Computed values

When the reaction Al(N(CH3)2)3* → Al(N(CH3)2)2* + N(CH3)2* on Al/Rh-terminated RhAl(110) precovered with 12.4 F per nm² (1.77 nm² cell) is calculated with RPBE//rev-vdW-DF2 (remark: the layer has a lower arrangement that the search missed; the surface itself rearranges; the layer rearranges into a lower form than its reference; may include a further rebuilding of the surface; it binds differently on the clean surface), the transition-state energy relative to that on the clean surface, both referenced to the gas phase is 0.23 eV.

We ran HSE06-D3(BJ)//r2SCAN+rVV10 on the reaction BH3(g) → BH2* + H* (dissociative adsorption) at the two atoms of one dimer (bare Ge and bare Ge) on biaxially strained (−1.5%) clean Ge(001)-(2×1) (2.48 nm² cell) (remark: not checked against measurements; other bonds change too) and found that its reaction energy relative to the separated reactants is -1.46 eV.

We ran r2SCAN+rVV10//PBE0-D3(BJ) on the gas-phase reaction cyclo[CH(CH2CH3)CH2CH2CH2CH2CH2] → cyclo[C(CH2CH3)CH2CH2CH2CH2CH] + H2 (remark: not checked against measurements) and found that its 298 K enthalpy of reaction is 114.2 kJ/mol.

When the N2H4 adsorbate on an ε-TaN(10-11) slab with N termination is calculated with detailed balance with unit sticking on optB88-vdW//rev-vdW-DF2 (remark: the same calculation in rev-vdW-DF2 missed its lab check on binding energies), the log10 of the rate constant for desorption in s⁻¹ at 200 °C is -3.6, the log10 of the rate constant for desorption in s⁻¹ at 300 °C is 0.0 and the log10 of the rate constant for desorption in s⁻¹ at 400 °C is 2.5.

When Gd-doped rocksalt Ga0.75Sc0.25N with 12.5% of the cation sites substituted (stress-free, one quasi-random Ga30Sc12Gd6N48 cell) is calculated with r2SCAN+rVV10 (remark: not checked against measurements), the unit-cell parameter a is 4.445 Å.

When the initial uptake of MoCl5 after the inhibitor bis(dimethylamino)dimethylsilane (100 Pa; a layer with a one-molecule gap in each cell wherever it stays) on bare W(110) versus amorphous Si3N4 with 4.3 NH2 and 4.3 NH per nm² (precursor at 10 Pa) is calculated with transition-state theory on rev-vdW-DF2//r2SCAN+rVV10 (no better than guessing on published processes) (remark: this method missed its lab check on sticking probabilities; first steps on ideal surfaces, not a film's selectivity; one patch of a glass that a learned potential made; the slab has a lower form; this approach missed its lab check on selectivity; uptake on Si3N4 may be too high; uptake on W(110) may be too high), the log10(R_W(110)/R_Si3N4) for uptake at 250 °C is 0.0 and the log10(R_W(110)/R_Si3N4) for uptake at 400 °C is 0.5.

When a Ga atom (neighbours O at 1.85, 1.85 and 1.86 Å; H at 1.59 Å; nearest metal Ga at 3.22 Å; 1.59 Å from the defect) at an O vacancy holding one H (charge +1; as H on metal; the missing O was bonded to 2 In, 1 Ga and 1 Zn; nearest metals Ga at 1.9 Å, In at 2.4 Å, In at 2.5 Å, Zn at 2.6 Å and In at 3.4 Å) in amorphous indium gallium zinc oxide with an atomic ratio of In:Ga:Zn = 3:1:1 is calculated with HSE06 on r2SCAN geometries (remark: such values missed their lab check; a learned potential made the glass), the nuclear quadrupole coupling constant C_Q of ⁷¹Ga is 11.1 MHz and the quadrupolar asymmetry parameter ηQ is 0.49.

When the gas-phase dissociative ionization e⁻ + InMe2(tBu) → InMe(tBu) + CH3⁺ + 2 e⁻ is calculated with PBE0-D3(BJ)//ωB97X-D3(BJ) (remark: not checked against measurements), the thermodynamic energy threshold E_thr at 0 K is 12.51 eV.

We ran optB88-vdW//r2SCAN+rVV10 on H2 adsorbed on a full inhibitor layer of 3-hexyne (bound by hexyne → C6H9* + ½ H2; 2.8 per nm²) on clean TiN (100) facet (1.78 nm² cell) (remark: r2SCAN+rVV10 missed its lab check on layers' densities and losses) and found that its ΔE_ads for the molecularly adsorbed state (negative = stable) is -0.16 eV.

When Mg/Hf co-doped rocksalt Al0.67Sc0.33N with 8.33% Mg and 8.33% Hf on the cation sites (stress-free, one quasi-random Al24Sc16Hf4Mg4N48 cell) is calculated with r2SCAN+rVV10, the ECN of Al is 5.8, the average bond length of Al is 2.085 Å, the ECN of Sc is 5.8, the average bond length of Sc is 2.179 Å, the ECN of Mg is 5.9 and the average bond length of Mg is 2.193 Å.

When one triplet O2 molecule in non-crystalline Si4O5N2 (at one cell's lowest site, centred 3.04 Å from the nearest atom of the undisturbed glass, closest contact O to O 3.00 Å, at rest) is calculated with r2SCAN+rVV10 (remark: a learned potential made the glass; the search can miss sites where the gas takes an electron or reacts), the ω_harm of the guest (highest mode, fixed host) is 1630 cm⁻¹, the ω_harm of the guest (2nd highest mode, fixed host) is 100 cm⁻¹, the harmonic wavenumber ν̃ of the 3rd highest guest mode in a rigid glass matrix is 80 cm⁻¹, the guest harm. vib. freq. (4th highest, glass fixed) is 70 cm⁻¹, the guest harm. vib. freq. (5th highest, glass fixed) is 60 cm⁻¹ and the guest harm. vib. freq. (6th highest, glass fixed) is 50 cm⁻¹.

We ran ωB97M-V//ωB97X-D3(BJ) on the reaction CoH2(g) → CoH(g) + H(g) (remark: not checked against measurements) and found that its bond strength (BDE, 0 K) is 2.35 eV.

We ran r2SCAN+rVV10 on the Mo/o-Hf0.5Zr0.5O2/Mo stack in short circuit ((001)-oriented Pca2_1 film, (110)-oriented metal) (8 cation planes thick, ordered alloy, bcc Mo strained to fit the film, abrupt single-domain model, polarization counted from cubic fluorite, with La in place of all the outermost cations and 1/2 O removed for each outermost cation at its top interface, polarized toward the top interface, at the interface that the polarization points away from) (remark: not checked against measurements) and found that its out-of-plane separation Δz between the film's outermost cations and the electrode's terminating plane is 2.78 Å, its first-layer buckling of the electrode is 0.29 Å, its areal charge density σ of the nearer electrode half from Bader analysis is 3.10 e/nm², its average net Bader charge of the outermost O in the film is -1.25 e and its maximum protrusion of film oxygen beyond the film's outermost cations is 1.47 Å.

We ran transition-state theory on RPBE//r2SCAN+rVV10 on the etch step (*Si)2(*SiCl)GeCl + HCl(g) → (*Si)2GeCl2 + *SiHCl (HCl breaking the Ge-Si dimer bond; Ge in place of the reacting Si atom) on Si(100)-(2×1) slab fully Cl-capped at the dimers, one Cl per dimer atom (1.18 nm² cell) (remark: r2SCAN+rVV10 missed its lab check on barriers; a lower path may exist) and found that its log10 of the pseudo-first-order rate constant in s⁻¹ per free site, from the gas at 1 Torr and 25 °C is -37.5, its log10 of the pseudo-first-order rate constant in s⁻¹ per free site, from the gas at 1 Torr and 250 °C is -20.1 and its log10 of the pseudo-first-order rate constant in s⁻¹ per free site, from the gas at 1 Torr and 600 °C is -10.7.

When the reaction Sc(C2H5)Cl2* → ScCl2* + C2H5* on Al/Sc-terminated Al3Sc(111) is calculated with harmonic transition-state theory on optB88-vdW//rev-vdW-DF2 (remark: the same calculation in rev-vdW-DF2 missed its lab check on barriers; a stray imaginary mode, so a lower structure may lie near), the log10 of the forward rate constant in s⁻¹ at 200 °C is 6.7, the log10 of the forward rate constant in s⁻¹ at 300 °C is 7.8, the log10 of the forward rate constant in s⁻¹ at 400 °C is 8.6 and the common logarithm of the rate constant of the back reaction in s⁻¹ per site, at 300 °C and unit coverages is 9.7.

When In_i diffusion in alpha-aluminum oxide (R-3c, rhombohedral) (path: the lowest for long-range travel along one line, charge +1) is calculated with HSE (remark: a rival form or path lies close; not checked against measurements), the ΔP_min, lowest principal value of the transition-state elastic dipole tensor less the orientational average of the ground-state one (P > 0 for expansion) is -12.9 eV, the ΔP2 (ΔP1 ≤ ΔP2 ≤ ΔP3), principal values of the saddle-point elastic dipole minus the orientation-averaged ground-state dipole, positive = expansive is 4.3 eV and the maximum eigenvalue of the elastic dipole difference P_saddle − ⟨Pgs⟩, with ⟨ ⟩ the average over orientations (positive = expansive) is 22.6 eV.

When the gas-phase addition MoO2Br2 + H2O → MoO(OH)2Br2 is calculated with transition-state theory with Eckart tunneling on PBE0-D3(BJ)//ωB97X-D3(BJ) (remark: not checked against measurements; may be far slower at low pressure), the log₁₀ of the second-order rate constant (cm³ molecule⁻¹ s⁻¹) in the infinite-pressure limit at 100 °C is -23.1, the log₁₀ of the second-order rate constant (cm³ molecule⁻¹ s⁻¹) in the infinite-pressure limit at 200 °C is -21.2, the log₁₀ of the second-order rate constant (cm³ molecule⁻¹ s⁻¹) in the infinite-pressure limit at 300 °C is -19.9 and the log₁₀ of the second-order rate constant (cm³ molecule⁻¹ s⁻¹) in the infinite-pressure limit at 400 °C is -19.0.

When the aqueous oxidation of the Si-H bond of Si-H at a corner of a ten-atom cage cut from silicon and capped with H, as on a (111) face (a cluster model of silicon) by peracetic acid (3 further explicit waters, etchant at 1 mol/L, one-step oxidation) is calculated with PBE0-D3(BJ)/SMD//B3LYP-D4 (remark: this method missed its lab check; B3LYP-D4 and ωB97M-V disagree, so the saddle may be misplaced), the activation free energy at 25 °C (largest rise from the reactants or any earlier minimum) is 104.9 kJ/mol and the log10(k_Eyring/s⁻¹) per bond at 25 °C with 1 mol/L etchant is -5.6.

We ran HSE on hexagonal tungsten carbide (P-6m2, hexagonal) (r2SCAN structure) and found that its ballistic-limit conductance per cross-sectional area, current crossing the (0001) plane is 0.178 ×10¹⁵ S/m², its ballistic-limit conductance per cross-sectional area, current crossing the (10-10) plane is 0.180 ×10¹⁵ S/m², its ballistic-limit conductance per cross-sectional area, current crossing the (11-20) plane is 0.180 ×10¹⁵ S/m² and its ballistic-limit conductance per cross-sectional area, current crossing the (10-11) plane is 0.191 ×10¹⁵ S/m².

When Cu substituting for Al at the coincidence interface of Al3Sc(111) with Ti-terminated TiN(111) (one solute atom per 0.87 nm², matched at 1:4 surface cells, rotated by 0°, TiN strained by -3.4% and -3.4%) is calculated with r²SCAN (remark: not checked against measurements; an idealized interface, with no sites tried inside the TiN; the conductor would break within itself first), the E_seg^FS, substitutional solute from bulk Al3Sc to the Al3Sc fracture surface (negative = bound) is 0.47 eV.

When layer-ordered wurtzite AlN with Sc on 50% of cation sites, all in every second (0001) cation layer (stress-free, Al24Sc24N48 cell) is calculated with HSE, the unit-cell parameter a is 3.324 Å and the c-axis lattice constant is 5.142 Å.

When Ru at an Ta site in a-Ta50N32O18 (mean over sites) is calculated with PBEsol on r2SCAN geometries (remark: not checked against measurements; a learned potential made the glass; some hops differ from the host atom's; sites were chosen for an easy hop of the host's atom), the vacancy binding energy, Eb, with a neighbouring Ta vacancy (positive if attractive) is -0.32 eV.

We ran r2SCAN+rVV10//rev-vdW-DF2 on Cl* on N-precovered, Si-terminated tetragonal MoSi2(112) (7.3 N/nm²) (1.24 nm² cell) (remark: the same calculation in rev-vdW-DF2 missed its lab check on clean surfaces; the surface itself rearranges; the layer has a lower arrangement that the search missed; may include a further rebuilding of the surface) and found that its adsorption energy E_ads (negative = bound) is -3.88 eV and its change in adsorbate binding energy from the clean surface (positive = weakened, negative = strengthened) is 0.00 eV.

When the Rh(111) (A1)/NiSi(010) (MnP prototype) heterojunction (listed from the bottom up, matched at 23:5 surface cells, strained by up to 0.4%, each crystal's close-packed rows turned from the last one's by 3°) is calculated with r²SCAN (remark: an idealized interface; a lower structure may exist), the areal Bader charge density of the bottom Rh is -4.3 e/nm² and the Bader-partitioned net charge per unit area of the upper NiSi is 4.3 e/nm².